Simulation summary

compound & symmetry & theory & result \\
\hline
NY$_{5}$ & R$\bar{3}$m, #166 & r²SCAN & √⟨u²⟩ per Cartesian component for Y at 298 K 0.094 Å; √⟨u²⟩ per Cartesian component for N at 298 K 0.091 Å \\
hydrohalite (NaCl·2H$_{2}$O) & - & r2SCAN+rVV10 & √⟨u²⟩ per Cartesian component for Na at 298 K 0.160 Å; √⟨u²⟩ per Cartesian component for O at 298 K 0.170 Å; √⟨u²⟩ per Cartesian component for H at 298 K 0.222 Å; √⟨u²⟩ per Cartesian component for Cl at 298 K 0.163 Å \\
Mg2ScCr3S8 & R-3m & r²SCAN & √⟨u²⟩ per Cartesian component for Mg at 298 K 0.095 Å; √⟨u²⟩ per Cartesian component for Sc at 298 K 0.095 Å; √⟨u²⟩ per Cartesian component for Cr at 298 K 0.079 Å; √⟨u²⟩ per Cartesian component for S at 298 K 0.086 Å \\
BaF$_{6}$Sr$_{2}$ & I4/mmm, #139 & r²SCAN & √⟨u²⟩ per Cartesian component for Ba at 298 K 0.086 Å; √⟨u²⟩ per Cartesian component for Sr at 298 K 0.085 Å; √⟨u²⟩ per Cartesian component for F at 298 K 0.106 Å \\